DFT results

Within r²SCAN+rVV10, a free-standing (101) slab of tetragonal (P42/nmc) ZrO2 with 6 cation layers (indexed on a 3.6 × 3.6 × 5.2 Å cell, bare, doped with 1 Ge for Zr per 45 Å² cell, dopants in the middle layers) (remark: not checked against measurements) is found to have an average ECN of Ge of 4.0, an avg. bond length (Ge) of 1.806 Å, a mean net atomic charge of Ge from Bader analysis of 2.46 e and a mean Δ(bond vector) far from dopants of 0.09 Å.